crystal  space group  functional  G [GPa]  E [GPa]
Tb2Tl  Pmmn  r2SCAN meta-GGA  27  71